DFT results

At the r2SCAN+rVV10 level, Fr2PdCl6 [Fm-3m] shows a mean electron mass of 1.10 electron masses.

According to r2SCAN+rVV10, La4Sb2AsN2 [C2/m] has an absorption of a small sphere in water (400 to 700 nm) of 7.5 μm²/μm³ and an absorption of a small sphere in water (700 to 1350 nm) of 5.5 μm²/μm³.

According to r²SCAN, Sn3Zr4Sc2C3 [C2/c] has a mean Bader basin volume (Sc) of 10.8 Å³, a mean Bader basin volume (Zr) of 14.3 Å³, a mean Bader basin volume (Sn) of 30.3 Å³ and a mean Bader basin volume (C) of 15.9 Å³.

According to r²SCAN, PtPd3Ti2 [Cmmm] has a log moment slope with log volume of 0.81 and a hydrostatic bulk modulus of 194 GPa.